Simulation summary

non-crystalline SnO2, one He atom, site of lowest insertion energy in one supercell, nearest atom of the unperturbed glass 1.52 Å from its center, tightest contact He–O 2.33 Å, thermal motion neglected by r²SCAN+rVV10 (remark: a learned potential made the glass; bonds of the glass change) → QTAIM charge of He -0.03 e, Δr_max of the host atoms 0.86 Å, deformation energy of the glass 0.09 eV, strain energy not recovered on removing the gas 0.04 eV